DFT results

| Formula | Space group | Case | Theory | Remark | Theoretical band gap [eV] |
|---|---|---|---|---|---|
| Ga5Al3N8 | P3m1 | - | GW (G₀W₀@r²SCAN) | - | 4.0 |
| tetragonal Nb₂Pd | I4/mcm | ε_biax = -2.4% in the (001) plane | LDA (VWN) | - | 0.0 |
| 2H-Ge | - | ε_biax = +2.4% in the (0001) plane | r²SCANh | doubtful: the run may have ended in a false, metastable or unconverged electronic or spin state | 0.0 |
| hexagonal TeAsI | P6₃mc | - | r²SCAN | - | 1.2 |
| monoclinic AuAlSSe | Pm | - | HSE06+D3(BJ) | - | 0.5 |
| hexagonal CaPtP | P6₃/mmc | - | WC | - | 0.0 |
| cubic Cd₂Si | Fm3̄m | - | vdW-DF2 | - | 0.0 |
| monoclinic ordered Cd₀.₄Hg₀.₆S₀.₂Te₀.₈ | Cm | -1.6% [010] uniaxial strain | PBEsol0+SOC | - | 0.7 |
| rhombohedral ordered Mg₀.₂Cd₀.₄Zn₀.₄Te | R3m | - | r²SCAN | - | 1.3 |
| tetragonal ordered MgSn₀.₅Si₀.₅N₂ | I4̄2m | - | r²SCAN+D3(BJ) | - | 1.9 |
| cubic Hf₂CuPd | Fm3̄m | - | HSE06 | - | 0.0 |
| orthorhombic ordered Mg₀.₂₅Cd₀.₇₅S₀.₇₅Te₀.₂₅ | Pmn2₁ | - | DD-PBE0 | - | 2.6 |